Zn₂SrN₂ [P3̄m1] | PET-OMAD-S (machine-learned potential) | bulk modulus: 120 GPa
NbW₂TaP₄ [P6̄m2] | PET-OMat-S (machine-learned potential) | formation energy: -0.68 eV per atom